Computed values

At the DFT (r2SCAN) level, tetragonal SrIr$_2$Si$_2$ in P4/nmm shows a 450 nm reflectance of 46 %, a 550 nm reflectance of 48 %, a 633 nm reflectance of 57 % and a 650 nm reflectance of 57 %.

At the DFT (r2SCAN) level, tetragonal Ba$_2$Pt$_3$AgGe$_4$ in P$\bar{4}$m2 shows a 450 nm reflectance of 47 %, a 550 nm reflectance of 51 %, a 633 nm reflectance of 63 % and a 650 nm reflectance of 64 %.

At the DFT (r2SCAN) level, orthorhombic V$_6$Mo$_5$Ir in Immm shows a 450 nm reflectance of 57 %, a 550 nm reflectance of 59 %, a 633 nm reflectance of 62 % and a 650 nm reflectance of 62 %.

According to DFT (r2SCAN), orthorhombic La$_3$Pt$_4$Sn$_4$ in Immm has a 450 nm reflectance of 36 %, a 550 nm reflectance of 39 %, a 633 nm reflectance of 41 % and a 650 nm reflectance of 43 %.

According to DFT (r2SCAN), tetragonal V$_2$FeNi in P4/mmm has a 450 nm reflectance of 52 %, a 550 nm reflectance of 53 %, a 633 nm reflectance of 55 % and a 650 nm reflectance of 55 %.

According to DFT (r2SCAN), tetragonal VMoRu$_2$ in P4/mmm has a 450 nm reflectance of 63 %, a 550 nm reflectance of 64 %, a 633 nm reflectance of 65 % and a 650 nm reflectance of 66 %.

According to DFT (r2SCAN), tetragonal VFeAl in I4mm has a 450 nm reflectance of 52 %, a 550 nm reflectance of 50 %, a 633 nm reflectance of 54 % and a 650 nm reflectance of 55 %.

According to DFT (r2SCAN), tetragonal BaCa$_2$Ag$_2$ in I4/mmm has a 450 nm reflectance of 61 %, a 550 nm reflectance of 71 %, a 633 nm reflectance of 76 % and a 650 nm reflectance of 77 %.

According to DFT (r2SCAN), Sc8Rh in I4/mmm has a 450 nm reflectance of 38 %, a 550 nm reflectance of 47 %, a 633 nm reflectance of 54 % and a 650 nm reflectance of 55 %.

At the DFT (r2SCAN) level, tetragonal NaNi$_4$P$_3$ in P4/mmm shows a 450 nm reflectance of 40 %, a 550 nm reflectance of 39 %, a 633 nm reflectance of 55 % and a 650 nm reflectance of 58 %.

At the DFT (r2SCAN) level, orthorhombic LaPd$_2$P in Cmcm shows a 450 nm reflectance of 41 %, a 550 nm reflectance of 39 %, a 633 nm reflectance of 41 % and a 650 nm reflectance of 43 %.

At the DFT (r2SCAN) level, orthorhombic ZrAgZn$_{10}$ in Pmmm shows a 450 nm reflectance of 62 %, a 550 nm reflectance of 57 %, a 633 nm reflectance of 52 % and a 650 nm reflectance of 51 %.